First-principles data

Within MACE-MPA-0 (machine-learned potential), SrCuN [P63/mmc] is found to have a min. optical phonon freq. at Γ (imag. as negative) of 83.66 cm⁻¹.
Within DFT-PBEsol, rock-salt BaSe [Fm-3m] (+2.4% biaxial strain in the (001) plane) is found to have a min. optical phonon freq. at Γ (imag. as negative) of 85.99 cm⁻¹.
Within PET-OMAD-S (machine-learned potential), Ca2CdSnS4 [P4/mmm, No. 123] is found to have a min. optical phonon freq. at Γ (imag. as negative) of 48.84 cm⁻¹.
Y2Ga3Al2N7 [R3m, No. 160] was studied in PET-OMAD-S+D3(BJ) (machine-learned potential), where its min. optical phonon freq. at Γ (imag. as negative) equals 64.29 cm⁻¹.
Within DFT-PBEsol, InGaAsSb [Pmm2] (+1.5% biaxial strain in the (001) plane, other dimensions held) is found to have a min. optical phonon freq. at Γ (imag. as negative) of 51.15 cm⁻¹.
Within PET-OMAD-S+D3(BJ) (machine-learned potential), YInN2 [R-3m, No. 166] is found to have a min. optical phonon freq. at Γ (imag. as negative) of 128.9 cm⁻¹.
Within DFT-PBEsol, Si5CGe4 [Imm2, No. 44] (+1.5% (001) biaxial strain) is found to have a min. optical phonon freq. at Γ (imag. as negative) of 69.14 cm⁻¹.
Within PBE+D3, wurtzite ZnO [P63mc] is found to have a min. optical phonon freq. at Γ (imag. as negative) of 116.1 cm⁻¹.
BaAl2SnO6 [I-42m] was studied in MACE-MPA-0 (machine-learned potential), where its min. optical phonon freq. at Γ (imag. as negative) equals -202.8 cm⁻¹.
Within DFT-PBE, elpasolite Cs2LiYCl6 is found to have a min. optical phonon freq. at Γ (imag. as negative) of 40.03 cm⁻¹ and an ε_∞ (isotropic average) of 2.875.
Sn3Ge [P-4m2] (-2.4% biaxial strain in the (001) plane, other dimensions held) was studied in PW91, where its min. optical phonon freq. at Γ (imag. as negative) equals 36.83 cm⁻¹.
Within DFT-PBEsol, LaGa2 [P6/mmm, No. 191] (-0.75% (0001) biaxial strain) is found to have a min. optical phonon freq. at Γ (imag. as negative) of 50.37 cm⁻¹.
Within SevenNet-l3i5 (machine-learned potential), ZrGeSiO6 [P2, No. 3] is found to have a min. optical phonon freq. at Γ (imag. as negative) of -82.95 cm⁻¹.
TiAlC2 [P4/mmm] was studied in DFT-PBEsol, where its min. optical phonon freq. at Γ (imag. as negative) equals 215.2 cm⁻¹.
beta′-NbRu was studied in DFT-PBE, where its min. optical phonon freq. at Γ (imag. as negative) equals 132.4 cm⁻¹.
CdZnS2 [P-4m2, No. 115] (-1% (110) biaxial strain) was studied in DFT-PBE, where its min. optical phonon freq. at Γ (imag. as negative) equals 69.22 cm⁻¹, its ε_∞ (isotropic average) equals 6.109 and its long-wavelength refractive index n_∞ averaged over polarisation directions equals 2.471.
Within MACE-MPA-0 (machine-learned potential), NbCrCN [P3m1, No. 156] is found to have a min. optical phonon freq. at Γ (imag. as negative) of 116.9 cm⁻¹.
cubic perovskite CaTiO3 was studied in PET-OMat-S (machine-learned potential), where its min. optical phonon freq. at Γ (imag. as negative) equals -144.8 cm⁻¹.
MgZnO2 [I-42d, No. 122] (-0.5% (100) biaxial strain) was studied in DFT-PBEsol, where its min. optical phonon freq. at Γ (imag. as negative) equals 148.7 cm⁻¹, its ε_∞ (isotropic average) equals 3.760 and its long-wavelength refractive index n_∞ averaged over polarisation directions equals 1.939.
Within MACE-MPA-0+D3(BJ) (machine-learned potential), WMo3S8 [Pmm2, No. 25] is found to have a min. optical phonon freq. at Γ (imag. as negative) of 22.52 cm⁻¹.
Within DFT-PBEsol, cubic perovskite SrTiO3 is found to have a min. optical phonon freq. at Γ (imag. as negative) of -76.78 cm⁻¹ and an ε_∞ (isotropic average) of 6.321. Measurements on it find an electronic permittivity of 6.1 (refractive index squared).
LiBaAs [P-6m2, No. 187] (+2.4% (0001) biaxial strain) was studied in DFT-PBE, where its min. optical phonon freq. at Γ (imag. as negative) equals 69.28 cm⁻¹.
MgCdZn2Te4 [Pm] was studied in DFT-PBEsol, where its min. optical phonon freq. at Γ (imag. as negative) equals 23.38 cm⁻¹.
Ni2TaSi [P4mm, No. 99] was studied in DFT-PBE, where its min. optical phonon freq. at Γ (imag. as negative) equals 122.0 cm⁻¹.
hexagonal close-packed Li (uniaxial [11-20] strain of +1%) was studied in DFT-PBE (remark: doubtful), where its min. optical phonon freq. at Γ (imag. as negative) equals 114.3 cm⁻¹.
GeTiO3 [Pm-3m, No. 221] was studied in SCAN, where its min. optical phonon freq. at Γ (imag. as negative) equals -239.1 cm⁻¹.
gamma-TiCu [P4/nmm, No. 129] (P = 4 GPa) was studied in DFT-PBE, where its min. optical phonon freq. at Γ (imag. as negative) equals 181.3 cm⁻¹.
Within rigid-ion Morse (force field), SrBaZr2O6 [Fm-3m, No. 225] is found to have a min. optical phonon freq. at Γ (imag. as negative) of -67.96 cm⁻¹.
In2NP [P-6m2] was studied in rVV10, where its min. optical phonon freq. at Γ (imag. as negative) equals -185.6 cm⁻¹.
HfGeO4 [Cmmm] was studied in r2SCAN+D3(BJ), where its min. optical phonon freq. at Γ (imag. as negative) equals 133.4 cm⁻¹.
TaW [Cmmm] (+3% uniaxial strain along [100], other dimensions held) was studied in EAM (force field), where its min. optical phonon freq. at Γ (imag. as negative) equals 103.8 cm⁻¹.
Within PBE+D3(BJ), Ga2SeS [R3m, No. 160] is found to have a min. optical phonon freq. at Γ (imag. as negative) of 62.93 cm⁻¹.